{"compound": "CsKSr2STe2", "space_group": "Cm", "method": "LDA", "remark": "doubtful: it includes the strain energy of another functional's geometry", "formation energy from the elements [eV/atom]": -1.4}
{"compound": "Hf2NbMoC4", "space_group": "R3m, no. 160", "method": "MACE-MPA-0 (machine-learned potential)", "formation energy from the elements [eV/atom]": -0.6}
{"compound": "LiAlS2 (lithium aluminum disulfide)", "space_group": "I-42d, no. 122", "method": "AM05", "formation energy from the elements [eV/atom]": -1.2}
{"compound": "LaRu2B2", "space_group": "Fddd, no. 70", "method": "HSE06", "remark": "doubtful: it includes the strain energy of another functional's geometry", "formation energy from the elements [eV/atom]": -0.6}
{"compound": "Sc3Au2Al4", "space_group": "C2/m", "method": "r2SCAN-L", "remark": "doubtful: it includes the strain energy of another functional's geometry", "formation energy from the elements [eV/atom]": -0.6}
{"compound": "Ag3InAl2Se6", "space_group": "I-4", "method": "r2SCAN", "formation energy from the elements [eV/atom]": -0.7}
{"compound": "InAl4AsSbP3", "space_group": "Cm, no. 8", "method": "PBEsol", "formation energy from the elements [eV/atom]": -0.4}
{"compound": "K4AgAu3Zr2S8", "space_group": "C2, no. 5", "method": "PBEsol", "formation energy from the elements [eV/atom]": -1.0}